Simulation summary

With DFT-r2SCAN, we obtain for monoclinic Ag4Pd2Ti (space group C2/m) a theoretical E_gap of 0.00 eV.